## antifluorite dilithium sulfide
PBE results
lattice parameter along the a axis: 5.706 Å
experiment: a = 5.71 Å (fluorite, X-ray diffraction)